DFT results

crystal	space group	method	formation energy [eV/atom]	experiment
Cs2GaF5	P4/mmm	HSE06	-2.9	-
BeMnO3	C2/m	r2SCAN+U	-2.3	-
ScPt6Be3	P6_3mc	r²SCAN	-0.7	-
δ-Ni2Al3	P-3m1	r²SCAN	-0.6	formation enthalpy = -283 kJ/mol (δ, 298 K)
TaFe3	P-4m2	r²SCAN	-0.1	-
Rb2NiS2	Immm	GGA-PBE	-0.8	-
ScMg5Au4	Pmn2_1	r²SCAN	-0.6	-
Ca2MnSF4	P6_3/mmc	r2SCAN+U	-3.4	-
IrZnAl	Fdd2	r²SCAN	-0.6	-
Na3Ba2V2Se8	P-4	r²SCAN	-1.3	-
ZrCu2Be3	P6/mmm	r²SCAN	-0.2	-
wurtzite-derived MgGeN2	-	r²SCAN	-0.7	-